Simulation summary

r2SCAN predicts that antimony replacing silicon at the interface between NiSi(010) and Si(001) (areal density 1.69 × 10¹⁴ cm⁻²) (remark: an idealized interface; this method failed its lab check) has a ΦBn of 0.29 eV and a Schottky barrier height for holes of 0.49 eV.
r2SCAN with HSE06 band edges predicts that the Pd2Ge/β-Ga2O3(100) interface (remark: this method failed its lab check) has a barrier height ΦBn of 0.70 eV and a barrier height ΦBp of 3.48 eV.
r2SCAN+rVV10 with HSE06 band edges gives the HfO2(001) (tetragonal zirconia structure)/Au(001) interface a barrier height ΦBn of 2.30 eV. As measured, Au on HfO2 has a Schottky barrier for electrons of 3.7 eV (film, internal photoemission).
r2SCAN with HSE06 band edges predicts that the PtAl2/4H-SiC(0001) interface (remark: this method failed its lab check) has a barrier height ΦBn of 1.44 eV and a barrier height ΦBp of 1.69 eV.
r2SCAN with HSE06 band edges predicts that the VZn3/Si(111) interface (remark: this method failed its lab check) has a barrier height ΦBn of 0.56 eV and a barrier height ΦBp of 0.56 eV.
r2SCAN+rVV10 with HSE06 band edges gives monolayer SnS on WSi2(110) (remark: this method failed a lab check: a barrier's change between two contacts, against spectra) a barrier height ΦBn of 0.80 eV and a barrier height ΦBp of 1.338 eV.
r2SCAN with hybrid band edges gives amorphous Al0.6Sr0.4O1.3 on InAs (remark: a learned potential made the glass; this method failed its lab check) a conduction band offset (Al0.6Sr0.4O1.3 relative to InAs) of 3.319 eV and a valence band offset (barrier for holes) of 2.602 eV.
r2SCAN+rVV10 with HSE06 band edges predicts that R-3m RbErO2(10-14) with a Pm-3n Nb3Te(110) overlayer (remark: this method failed a lab check: a barrier's change between two metals on one substrate; 4f levels left out) has a barrier height ΦBn of 0.47 eV and a barrier height ΦBp of 4.62 eV.